Calculations on Ru(cyclo[C(CHCH3)CHCHCHCH]) on the Ru(10-11) surface with rev-vdW-DF2 yield a net Bader charge on the adsorbate of -0.44 e, a work function change on adsorption (one adsorbate per 0.93 nm²) of -1.12 eV and a highest harmonic wavenumber of the adsorbate of 3087 cm-1.